At the SevenNet-0 (machine-learned potential) level, HfZrGa2 (space group C2, no. 5) (-4.5% biaxial strain in the (100) plane, other dimensions held) shows an energy relative to the unstrained cell of 66.68 meV/atom and a mean in-plane stress, positive in tension of -13.74 GPa.

According to DFT-PBEsol, ramsdellite TiO2 (space group Pnma) (+1.2% uniaxial strain along [001]) has an energy relative to the unstrained cell of 0.355 meV/atom and a uniaxial stress, positive in tension of 0.846 GPa.

At the PET-OMat-S (machine-learned potential) level, Zr2Co2Li (space group Immm) (-3% uniaxial strain along [010]) shows an energy relative to the unstrained cell of 4.780 meV/atom and a uniaxial stress, positive in tension of -3.317 GPa.

At the SevenNet-0 (machine-learned potential) level, Zr8Co2N (space group C2/m, no. 12) (+1.2% uniaxial strain along [010]) shows an energy relative to the unstrained cell of 0.635 meV/atom and a uniaxial stress, positive in tension of 0.903 GPa.